DFT results

Task: estimate the HSE06 result for La₂Ta₂(PO₄)₄(SO₄)(SeO₄) (P1).
Answer: total magnetic moment per atom 0.00 Bohr magnetons per atom

Q: What does r2SCAN+U give for K₄MnF₆ (R3̄c)?
A: The E_f is -2.98 eV/atom.

Q: What does r2SCAN+rVV10 give for LaBi₃O₄Br₄ (C2/m)?
A: The cell volume per atom is 21.1 Å³/atom.

Task: estimate the r²SCAN result for Ba3Mo2O9 (R-3c).
Answer: electron polaron level below the CBM 1.52 eV and EST (electron) 0.58 eV

Q: What does HSE06 give for Mg₃Al₄Mo(HPO₄)₄(PO₄)₄·8H₂O (P1)?
A: The theoretical bandgap energy is 1.63 eV.

Task: estimate the r²SCAN result for orthorhombic Fe₂Mo₃O₁₂.
Answer: E_f -1.96 eV/atom
In the lab, Fe2Mo3O12 (P21/c) shows a formation enthalpy of -702 kcal/mol (298 K).

Task: estimate the r²SCAN result for the (001) surface of HfMoN (P4/nmm).
Answer: adsorption energy of the undissociated H₂ molecule with the r²SCAN meta-GGA -0.18 eV

Task: estimate the HSE06 result for AgCuZnSnTe₄ (I4̄).
Answer: E_f -0.33 eV/atom

Q: What does r²SCAN give for a (112̄1)-oriented WC-type CrC surface (non-spin-polarized)?
A: The surface energy γ is 3.35 J/m^2.

Task: estimate the r²SCAN result for Bi2Sn3Se6 (R-3m).
Answer: total magnetic moment per atom 0.00 Bohr magnetons per atom

Task: estimate the r2SCAN+DMFT at 600 K with a fixed double counting, paramagnetic result for CaFe₄B₄ (P4₂/n) (double counting: fixed, kelvin: 600).
Answer: DMFT bandgap Eg in the PM phase 0.0 eV

Task: estimate the r²SCAN result for Ti₆O₇ (C2/m).
Answer: cell volume per atom 10.7 Å³/atom

Q: What does r2SCAN+rVV10 give for L12 MnNi3 (Pm-3m)?
A: The Wulff shape elongation is 1, the flatness of the equilibrium crystal habit is 1, the dominant facet family's share of the equilibrium crystal shape (ECS) area is 43 %, the mean surface energy of the equilibrium morphology is 2.699 J/m^2, the energy of formation for a particle 5 nanometres in size is 0.026 eV/atom and the sphericity of the equilibrium crystal shape is 0.96.

Task: estimate the LDA result for diamond-cubic Ge (Fd-3m).
Answer: total magnetic moment per atom 0.00 Bohr magnetons per atom

Q: What does r2SCAN+rVV10 give for Sc₄TiN₅ (I4/mmm) (remark: 100% if the elements aren't told apart)?
A: The dominant facet family's share of the equilibrium crystal shape (ECS) area is 67 %.

Task: estimate the the study of doping limits (r2SCAN, against HSE06's band edges) result for zircon (ZrSiO₄).
Answer: n-type pinning energy below the CBM 0.28 eV and Fermi-level limit for hole doping, measured upward from the top of the valence band 0.93 eV